Calculated properties

| formula | space group | case | theory | remark | result |
|---|---|---|---|---|---|
| amorphous multicomponent oxide with In, Ga and Zn cations in a mole ratio of 1:4:1 | - | O atom (bonded to 1 In and 2 Ga; 2.85 Å from the defect) at an O vacancy (charge +2; the missing O was bonded to 1 In, 1 Ga and 1 Zn; nearest metals Zn at 2.2 Å, In at 2.4 Å, Ga at 2.7 Å, Ga at 3.2 Å and Ga at 3.8 Å) | LAK on r2SCAN geometries | such values missed their lab check; a learned potential made the glass | C_Q (e²qQ/h) of ¹⁷O 5.81 MHz |
| one H2 molecule on a freestanding defect-free 1H-MoS2 single layer | - | at the transition state for permeation | rev-vdW-DF2 on r2SCAN+rVV10 geometries | the gas bonds to the opening on its way, and may stay there; the molecule splits and forms again on the way | total magnetization 2 μB |
| an O vacancy in amorphous In-Ga-Mg oxide (In:Ga:Mg = 1:1:1) | - | - | HSE06 (relaxed in HSE06) | a learned potential made the glass; probably too shallow; leaves out levels buried in the valence band | site-to-site standard deviation of the filled Kohn-Sham defect level, q = 0 0.40 eV |
| gaseous SnF4(C2H4) | - | name: (ethylene)tetrafluorotin | G0W0@ωB97X-D3(BJ)//ωB97X-D3(BJ) | - | binding energy of the occupied level numbered 1 from the HOMO, degenerate sets counted once 12.1 eV |
| reaction Ru(C2H5)Cp(CO)2* → Ru(C2H5)(CO)2* + (Cp)* on Ru(0001) precovered with 3.1 C2H5 per nm² | - | slab area 1.59 × 10⁻¹⁴ cm² per cell | optB88-vdW//rev-vdW-DF2 | the same calculation in rev-vdW-DF2 missed its lab check on clean surfaces' barriers; the barrier may be too high, as the path starts above the reactants' lowest state; the path may rise further; only an estimate, as no saddle converged | activation barrier relative to the adsorbed reactant 0.73 eV |
| bare amorphous Al2O3 | - | Si atom (bonded to 2 H and 2 Cl) of intact adsorbed SiH2Cl2, coverage 0.90 per nm² | HSE06 ΔSCF on r2SCAN+rVV10 geometries | its lab check passed, but had no case like this; one small patch, and a learned potential made the glass; at best metastable, as a reacted form is lower | E_B(Si 2p3/2) (adsorbate-free surface E_vac = 0, calibrated to one experimental line) 108.87 eV |
| amorphous multicomponent oxide with In, Ga and Zn cations in a mole ratio of 2:1:3 | - | O atom (neighbours Ga at 1.86 Å (which has 4 O), Zn at 1.98 Å (4 O), Zn at 2.06 Å (4 O), In at 2.25 Å (6 O)), no defects, quench #6 | LAK ΔSCF on r2SCAN geometries | not checked against measurements; a learned potential made the glass | O 1s XPS binding energy shift vs. the mean over O atoms in the defect-free film 0.57 eV |
| Mo | No. 229 | random substitution of molybdenum by chlorine, 3.0 for every 100 atomic sites of the perfect crystal | GGA-PBEsol | - | typical Cl–Cl nearest-neighbor distance 5.06 Å; typical d_NN(Cl→Mo) 2.46 Å; typical Mo–Mo nearest-neighbor distance 2.67 Å |
| Si(100)-(2×1):F with one F per dimer atom | - | etch step (*Si)2(*SiF)SiF + NF3(g) → (*Si)(*SiF)SiF2 + *Si(NF2) (NF3 breaking the Si-Si back bond), simulation box with 1.18 nm² in-plane area | RPBE//r2SCAN+rVV10 | not checked against measurements | reactant adsorption energy (negative if bound) 0.26 eV; energy of reaction from isolated reactants to product at the most favorable site sampled -0.99 eV |
| TiN | No. 225 | diffusion of interstitial osmium | r²SCAN | not checked against measurements | 3D migration barrier 0.89 eV; dissolution energy of Os at the rate-limiting saddle point (reference: bulk osmium) 11.94 eV |
| As-vacancy defect close to the Al2O3-on-GaAs(001) interface (GaAs termination: Ga) | - | 4.7 Å into the GaAs from interface 1, the upper cation-terminated (001) face of GaAs against Al2O3, at a site bonded to 4 Ga, Fermi level at the VBM of GaAs, against grey As | HISS | one site in one model; a nearby site is lower; a lower state of another sort isn't counted; not checked against measurements | ΔE_f, charge state +3 3.01 eV |
| near-interface Ga vacancy, HfO2 on (110) GaAs | - | interface 2 (HfO2 at the lower (110) face of GaAs), 1.1 Å into GaAs, bonded to 3 As + 1 O | TASK | one site in one model; the defect moves or rebonds away from this site; the same calculation in HSE06 missed its lab check | defect effective U parameter centered on charge state 0 0.39 eV |